Relaxed structures from a DFT study of Mo on Zr's site at the I2 stacking fault on (0001) in Zr (P63/mmc)

They can include metastable forms and reference structures, such as a clean host or a free molecule. Learned potentials proposed many of the starting structures, and made any amorphous part.

A guest at one site (MoZr119), relaxed in r2SCAN:
120
Lattice="9.7341 -5.62 0 0 11.24 0 -1.6224 -0.9367 25.819" pbc="T T T"
Zr 1.553 -0.936 2.478
Zr 4.852 -0.939 2.546
Zr -0.034 1.812 2.478
Zr 3.233 1.866 2.531
Zr 6.497 1.88 2.525
Zr 1.614 4.671 2.546
Zr 4.877 4.686 2.525
Zr 8.156 4.708 2.518
Zr 6.443 -3.739 2.573
Zr 8.117 -0.964 2.556
Zr -0.016 7.449 2.573
Zr 3.224 7.511 2.556
Zr 4.861 -2.809 5.141
Zr 8.111 -2.823 5.119
Zr -0.016 -0.01 5.097
Zr 3.228 -0.012 5.103
Zr 6.483 -0.001 5.104
Zr 1.604 2.801 5.103
Zr 4.851 2.8 5.109
Zr 8.098 2.813 5.112
Zr -0.001 5.614 5.141
Zr 3.241 5.615 5.104
Zr 6.485 5.606 5.112
Zr 1.611 8.435 5.119
Zr 6.486 -3.758 7.717
Zr 1.621 -0.946 7.704
Zr 4.853 -0.931 7.708
Zr 8.092 -0.948 7.71
Zr -0.008 1.876 7.704
Zr 3.226 1.862 7.705
Zr 6.484 1.864 7.703
Zr 1.62 4.668 7.708
Zr 4.857 4.682 7.703
Zr 8.095 4.673 7.706
Zr -0.011 7.496 7.717
Zr 3.225 7.481 7.71
Zr 4.855 -2.816 10.298
Zr 8.101 -2.817 10.304
Zr -0.012 -0.008 10.287
Zr 3.232 -0.007 10.302
Zr 6.477 -0.007 10.3
Zr 1.61 2.802 10.302
Zr 4.855 2.802 10.292
Zr 8.098 2.802 10.303
Zr -0.011 5.612 10.298
Zr 3.233 5.613 10.3
Zr 6.476 5.612 10.303
Zr 1.611 8.424 10.304
Zr 8.114 -4.688 12.893
Zr 3.247 -1.875 12.896
Zr 6.489 -1.873 12.896
Zr 1.621 0.935 12.894
Zr 4.866 0.939 12.895
Zr 8.114 0.935 12.892
Zr 0 3.749 12.896
Zr 3.247 3.744 12.895
Zr 6.489 3.746 12.897
Zr 1.623 6.556 12.896
Zr 4.868 6.559 12.892
Zr -0.002 9.371 12.893
Zr 6.492 -3.749 15.485
Zr 1.62 -0.936 15.487
Zr 4.867 -0.935 15.489
Zr 8.113 -0.935 15.487
Zr 0 1.871 15.487
Zr 3.244 1.872 15.49
Zr 6.489 1.871 15.484
Zr 1.624 4.682 15.489
Zr 4.865 4.683 15.484
Zr 8.113 4.683 15.493
Zr 0 7.496 15.485
Zr 3.247 7.493 15.487
Zr 8.111 -4.682 18.085
Zr 3.239 -1.867 18.079
Zr 6.48 -1.879 18.077
Zr 1.616 0.932 18.083
Zr 4.867 0.934 18.084
Zr 8.107 0.941 18.071
Zr 0.003 3.738 18.079
Zr 3.242 3.747 18.084
Zr 6.483 3.742 18.08
Zr 4.869 6.55 18.071
Zr 1.613 6.55 18.077
Zr 0.002 9.365 18.085
Zr 8.113 -0.942 20.633
Zr 3.241 7.497 20.633
Zr 6.491 -3.756 20.652
Zr 1.61 -0.945 20.667
Zr 4.865 -0.935 20.667
Zr -0.013 1.866 20.667
Zr 3.234 1.867 20.664
Zr 6.48 1.878 20.659
Zr 1.623 4.68 20.667
Zr 4.867 4.672 20.659
Zr 8.097 4.674 20.675
Zr -0.007 7.499 20.652
Zr 3.23 -1.875 23.232
Zr 6.494 -1.9 23.222
Zr 1.612 0.93 23.246
Zr 8.097 0.892 23.204
Zr -0.008 3.734 23.232
Zr 1.602 6.574 23.222
Zr 4.822 6.566 23.204
Zr 8.078 -4.746 23.299
Zr 4.877 0.944 23.253
Zr 3.256 3.751 23.253
Zr 6.535 3.773 23.263
Zr -0.07 9.368 23.299
Zr 6.481 -3.757 25.797
Zr 1.638 -0.921 25.797
Zr 4.911 -0.936 25.797
Zr 8.109 -0.935 25.797
Mo -1.273 -0.735 25.803
Zr 0.022 1.878 25.797
Zr 3.287 1.897 25.797
Zr 6.617 1.966 25.798
Zr 1.646 4.72 25.797
Zr 5.011 4.747 25.798
Zr -0.013 7.491 25.797
Zr 3.245 7.49 25.797

A guest at one site (MoZr119), relaxed in r2SCAN:
120
Lattice="9.7341 -5.62 0 0 11.24 0 -1.6224 -0.9367 25.819" pbc="T T T"
Zr 0.006 0.003 0.003
Zr 4.815 2.779 0.016
Zr 8.095 2.803 0.01
Zr 6.475 5.608 0.01
Zr 3.272 0.057 0.056
Zr 1.686 2.804 0.056
Mo 2.885 1.666 2.548
Zr 6.438 -3.753 2.558
Zr 1.594 -0.947 2.555
Zr 4.873 -0.935 2.555
Zr 8.107 -0.937 2.556
Zr 6.334 1.805 2.557
Zr -0.023 1.853 2.555
Zr 4.73 4.582 2.557
Zr 1.627 4.687 2.555
Zr 8.063 4.655 2.556
Zr -0.031 7.451 2.558
Zr 3.242 7.488 2.556
Zr 3.275 0.06 5.043
Zr 1.689 2.806 5.043
Zr 4.857 -2.785 5.132
Zr 8.122 -2.813 5.119
Zr 0.007 0.004 5.103
Zr 6.53 -0.011 5.144
Zr 4.821 2.783 5.092
Zr 8.094 2.802 5.097
Zr 0.017 5.598 5.132
Zr 6.474 5.609 5.097
Zr 3.256 5.661 5.144
Zr 1.625 8.44 5.119
Zr 6.483 -3.756 7.694
Zr 1.629 -0.936 7.692
Zr 4.854 -0.931 7.708
Zr 8.101 -0.947 7.723
Zr 0.004 1.878 7.692
Zr 3.248 1.875 7.68
Zr 6.479 1.879 7.704
Zr 1.622 4.669 7.708
Zr 4.867 4.671 7.704
Zr 8.114 4.684 7.691
Zr -0.011 7.492 7.694
Zr 3.231 7.489 7.723
Zr 4.866 -2.814 10.294
Zr 8.109 -2.817 10.294
Zr -0.003 -0.002 10.289
Zr 3.238 -0.004 10.289
Zr 6.484 0.001 10.304
Zr 1.616 2.806 10.289
Zr 4.861 2.806 10.296
Zr 8.109 2.807 10.291
Zr -0.004 5.62 10.294
Zr 3.243 5.615 10.304
Zr 6.485 5.618 10.291
Zr 1.615 8.431 10.294
Zr 8.118 -4.682 12.887
Zr 3.251 -1.869 12.887
Zr 6.496 -1.872 12.888
Zr 1.628 0.939 12.884
Zr 4.871 0.939 12.891
Zr 8.119 0.941 12.89
Zr 0.007 3.749 12.887
Zr 3.249 3.749 12.891
Zr 6.494 3.749 12.888
Zr 1.627 6.561 12.888
Zr 4.875 6.56 12.89
Zr 0.005 9.371 12.887
Zr 6.496 -3.742 15.481
Zr 1.628 -0.931 15.479
Zr 4.875 -0.936 15.479
Zr 8.115 -0.934 15.481
Zr 0.008 1.875 15.479
Zr 3.247 1.874 15.483
Zr 6.496 1.88 15.482
Zr 1.627 4.69 15.479
Zr 4.876 4.685 15.482
Zr 8.114 4.685 15.48
Zr 0.008 7.496 15.481
Zr 3.249 7.495 15.481
Zr 8.115 -4.684 18.073
Zr 3.244 -1.871 18.071
Zr 6.491 -1.874 18.074
Zr 1.623 0.936 18.082
Zr 4.871 0.938 18.07
Zr 8.114 0.938 18.074
Zr 0.001 3.744 18.071
Zr 3.248 3.749 18.07
Zr 6.493 3.748 18.079
Zr 1.623 6.557 18.074
Zr 4.87 6.557 18.074
Zr 0.001 9.369 18.073
Zr 4.863 -0.932 20.642
Zr 8.119 -0.932 20.649
Zr 1.624 4.677 20.642
Zr 3.252 7.497 20.649
Zr 6.493 -3.756 20.651
Zr 1.621 -0.942 20.656
Zr -0.005 1.874 20.656
Zr 3.249 1.876 20.65
Zr 6.49 1.871 20.655
Zr 4.866 4.685 20.655
Zr 8.118 4.686 20.654
Zr -0.006 7.5 20.651
Zr 8.12 -4.678 23.244
Zr 3.239 -1.867 23.23
Zr 6.489 -1.881 23.212
Zr 4.863 0.945 23.237
Zr 8.107 0.936 23.246
Zr 0.003 3.738 23.23
Zr 3.25 3.738 23.237
Zr 6.497 3.751 23.242
Zr 1.616 6.559 23.212
Zr 4.865 6.552 23.246
Zr 0.009 9.37 23.244
Zr 1.631 0.942 23.251
Zr 3.235 -3.724 25.797
Zr 6.498 -3.75 25.808
Zr 4.908 -0.948 25.779
Zr -1.607 4.663 25.797
Zr 1.633 4.723 25.779
Zr 0.002 7.502 25.808

A guest at one site (MoZr119), relaxed in r2SCAN:
120
Lattice="9.7341 -5.62 0 0 11.24 0 -1.6224 -0.9367 25.819" pbc="T T T"
Zr 8.105 4.68 2.549
Zr 6.489 -3.741 2.588
Zr 1.624 -0.938 2.572
Zr 4.852 -0.934 2.584
Zr 8.112 -0.935 2.558
Zr -0.001 1.876 2.572
Zr 3.23 1.865 2.563
Zr 6.49 1.872 2.565
Zr 1.617 4.67 2.584
Zr 4.866 4.685 2.565
Zr 0.004 7.491 2.588
Zr 3.246 7.493 2.558
Zr 8.127 -2.805 5.147
Zr -0.042 -0.024 5.119
Zr 6.51 -0.02 5.127
Zr 8.095 2.809 5.14
Zr 3.237 5.648 5.127
Zr 6.48 5.607 5.14
Zr 1.634 8.441 5.147
Zr 4.849 -2.794 5.159
Zr 3.218 0.075 5.173
Zr 1.673 2.75 5.173
Zr 4.82 2.783 5.16
Zr 0.004 5.597 5.159
Zr 6.498 -3.746 7.714
Zr 8.107 -0.95 7.727
Zr 1.621 -0.859 7.713
Zr 4.834 -0.823 7.714
Zr 0.066 1.834 7.713
Zr 6.466 1.869 7.702
Mo 3.498 2.02 7.7
Zr 1.704 4.599 7.714
Zr 4.851 4.665 7.702
Zr 8.112 4.684 7.726
Zr 0.004 7.501 7.714
Zr 3.23 7.496 7.727
Zr 4.817 2.782 10.211
Zr 4.862 -2.786 10.276
Zr 8.108 -2.835 10.29
Zr -0.04 -0.023 10.318
Zr 3.191 0.019 10.267
Zr 6.497 -0.03 10.305
Zr 1.612 2.755 10.267
Zr 8.07 2.782 10.305
Zr 0.018 5.604 10.276
Zr 3.222 5.642 10.305
Zr 6.444 5.599 10.305
Zr 1.599 8.439 10.29
Zr 4.858 0.935 12.848
Zr 3.239 3.74 12.848
Zr 8.102 -4.684 12.892
Zr 3.234 -1.863 12.858
Zr 6.482 -1.884 12.902
Zr 1.622 0.937 12.896
Zr 8.11 0.925 12.885
Zr 0.003 3.733 12.858
Zr 6.474 3.738 12.885
Zr 1.609 6.556 12.902
Zr 4.856 6.562 12.885
Zr -0.006 9.359 12.892
Zr 6.483 -3.758 15.485
Zr 1.62 -0.946 15.474
Zr 4.853 -0.928 15.466
Zr 8.124 -0.937 15.474
Zr -0.01 1.877 15.474
Zr 3.256 1.88 15.465
Zr 6.486 1.858 15.465
Zr 1.623 4.667 15.466
Zr 4.852 4.689 15.465
Zr 8.109 4.682 15.476
Zr -0.013 7.494 15.485
Zr 3.25 7.505 15.474
Zr 8.107 -4.687 18.07
Zr 3.24 -1.876 18.065
Zr 6.483 -1.874 18.058
Zr 1.619 0.935 18.059
Zr 4.861 0.934 18.064
Zr 8.104 0.934 18.07
Zr -0.005 3.744 18.065
Zr 3.239 3.743 18.064
Zr 6.481 3.742 18.054
Zr 1.618 6.552 18.058
Zr 4.86 6.552 18.07
Zr -0.006 9.365 18.07
Zr 6.485 -3.743 20.643
Zr 1.619 -0.932 20.641
Zr 4.868 -0.942 20.639
Zr 8.103 -0.943 20.642
Zr 0.002 1.868 20.641
Zr 3.235 1.868 20.639
Zr 6.485 1.876 20.64
Zr 1.618 4.687 20.639
Zr 4.867 4.678 20.64
Zr 8.101 4.677 20.639
Zr 0.001 7.488 20.643
Zr 3.234 7.489 20.642
Zr 8.107 -4.686 23.22
Zr 3.24 -1.877 23.221
Zr 6.486 -1.875 23.23
Zr 1.618 0.935 23.233
Zr 4.861 0.934 23.22
Zr 8.108 0.933 23.225
Zr -0.006 3.745 23.221
Zr 3.24 3.743 23.22
Zr 6.485 3.745 23.228
Zr 1.619 6.555 23.23
Zr 4.861 6.555 23.225
Zr -0.005 9.364 23.22
Zr 6.486 -3.757 25.805
Zr 3.251 -3.742 25.811
Zr -1.616 -0.933 25.802
Zr 1.621 -0.949 25.805
Zr 4.855 -0.935 25.801
Zr -0.012 1.879 25.805
Zr 3.252 1.878 25.804
Zr 6.489 1.862 25.805
Zr -1.615 4.687 25.811
Zr 1.618 4.673 25.801
Zr 4.857 4.689 25.805
Zr -0.011 7.496 25.805

A guest at one site (MoZr119), relaxed in r2SCAN:
120
Lattice="9.7341 -5.62 0 0 11.24 0 -1.6224 -0.9367 25.819" pbc="T T T"
Zr 6.499 -3.755 2.563
Zr 1.63 -0.943 2.57
Zr 4.864 -0.925 2.57
Zr 8.099 -0.946 2.57
Zr -0.001 1.882 2.57
Zr 3.23 1.865 2.565
Zr 6.499 1.866 2.569
Zr 1.631 4.674 2.57
Zr 4.866 4.694 2.569
Zr 8.101 4.677 2.57
Zr -0.002 7.505 2.563
Zr 3.231 7.487 2.57
Zr 4.868 -2.815 5.123
Zr 4.857 2.804 5.122
Zr -0.003 5.623 5.123
Zr 8.118 -2.819 5.156
Zr -0.003 -0.002 5.156
Zr 3.231 -0.012 5.159
Zr 6.484 -0.004 5.159
Zr 1.606 2.803 5.159
Zr 8.104 2.818 5.155
Zr 3.239 5.616 5.159
Zr 6.492 5.609 5.155
Zr 1.618 8.44 5.156
Zr 6.445 -3.733 7.714
Zr 4.839 -0.959 7.737
Zr 8.124 -0.947 7.732
Zr 3.267 1.885 7.716
Zr 6.472 1.891 7.732
Zr 1.589 4.669 7.737
Zr 4.874 4.659 7.732
Zr -0.01 7.448 7.714
Zr 3.242 7.508 7.732
Zr 1.539 -0.9 7.791
Zr -0.009 1.783 7.791
Zr 8.175 4.719 7.783
Zr 4.864 -2.822 10.324
Zr 8.11 -2.829 10.289
Mo -0.024 -0.014 10.312
Zr 3.189 -0.015 10.299
Zr 6.474 -0.004 10.299
Zr 1.582 2.769 10.299
Zr 4.839 2.793 10.323
Zr 8.107 2.829 10.287
Zr -0.012 5.623 10.324
Zr 3.234 5.608 10.299
Zr 6.504 5.606 10.287
Zr 1.605 8.438 10.289
Zr 8.168 -4.695 12.789
Zr 1.618 0.934 12.827
Zr 0.018 9.421 12.789
Zr 3.285 -1.88 12.906
Zr 6.532 -1.87 12.885
Zr 4.867 0.925 12.885
Zr 8.121 0.973 12.88
Zr 6.483 3.742 12.897
Zr 0.014 3.784 12.906
Zr 3.235 3.751 12.885
Zr 4.903 6.546 12.88
Zr 1.647 6.591 12.885
Zr 6.529 -3.755 15.443
Zr 1.627 -0.928 15.443
Zr 0.01 1.873 15.443
Zr 8.132 4.694 15.437
Zr 0.013 7.531 15.443
Zr 4.883 -0.938 15.48
Zr 8.129 -0.92 15.482
Zr 3.233 1.866 15.453
Zr 6.493 1.88 15.478
Zr 1.63 4.697 15.48
Zr 4.876 4.682 15.478
Zr 3.269 7.499 15.482
Zr 8.121 -4.68 18.047
Zr 0.008 9.373 18.047
Zr 3.247 -1.864 18.066
Zr 6.495 -1.874 18.057
Zr 1.626 0.938 18.052
Zr 4.876 0.941 18.059
Zr 8.123 0.944 18.058
Zr 0.01 3.743 18.066
Zr 3.254 3.751 18.059
Zr 6.502 3.753 18.064
Zr 1.625 6.561 18.057
Zr 4.88 6.562 18.058
Zr 6.496 -3.745 20.632
Zr 1.626 -0.934 20.636
Zr 4.873 -0.934 20.639
Zr 8.117 -0.934 20.634
Zr 0.005 1.875 20.636
Zr 3.249 1.875 20.63
Zr 6.495 1.876 20.638
Zr 1.628 4.686 20.639
Zr 4.872 4.686 20.638
Zr 8.119 4.687 20.63
Zr 0.005 7.498 20.632
Zr 3.25 7.496 20.634
Zr 8.113 -4.687 23.219
Zr 3.247 -1.876 23.222
Zr 6.495 -1.871 23.22
Zr 1.628 0.939 23.218
Zr 4.866 0.94 23.221
Zr 8.115 0.933 23.219
Zr -0.001 3.749 23.222
Zr 3.247 3.743 23.221
Zr 6.497 3.75 23.222
Zr 1.628 6.56 23.22
Zr 4.865 6.56 23.219
Zr -0.002 9.369 23.219
Zr 3.245 -3.747 25.809
Zr 6.491 -3.747 25.8
Zr -1.62 -0.936 25.813
Zr 1.623 -0.936 25.8
Zr 4.869 -0.937 25.804
Zr 0.001 1.873 25.8
Zr 3.245 1.873 25.807
Zr 6.49 1.875 25.8
Zr -1.622 4.683 25.809
Zr 1.623 4.685 25.804
Zr 4.869 4.683 25.8
Zr 0.001 7.494 25.8
